Computed values

interstitial hydrogen near the interface between amorphous HfO2 and monolayer WS2 (0.4 Å into the monolayer WS2 from interface 2, bonded to 1 O at charge +1, bonded to 1 Hf at charge -1) was studied in HSE06+D3(BJ) (remark: one site in one model; one charge is only metastable; this method missed its lab check; includes rebonding), where its vertical level above valence band of monolayer WS2 (charge 0 to +1) equals 0.49 eV, its ionic relaxation energy in charge state +1 after a vertical transition from charge state 0 equals 3.78 eV and its ΔQ (+1/0) equals 17.0 amu^½ Å.